PBEsol ΔSCF on r2SCAN geometries run on α-aluminium oxide (space group R-3c), yttrium dopant on an aluminum site neighboring a carbon dopant on an aluminum site (Y_{Al}–C_{Al}), charge -1, atom: Y with 7 O at 1.97 to 2.88 Å, part of the defect (remark: such values missed their lab check, which had only other elements) finished: core-level Y 3d binding-energy shift (relative to Y on Al's site at charge 0) = -0.55 eV
PBEsol ΔSCF on r2SCAN geometries run on m-zirconium oxide, yttrium dopant on a zirconium site neighboring a niobium dopant on a zirconium site (Y_{Zr}–Nb_{Zr}), charge 0, atom: Y with 7 O at 2.16 to 2.33 Å, part of the defect (remark: such values missed their lab check, which had only other elements) finished: core-level Y 3d binding-energy shift (relative to Y on Zr's site at charge -1) = 0.27 eV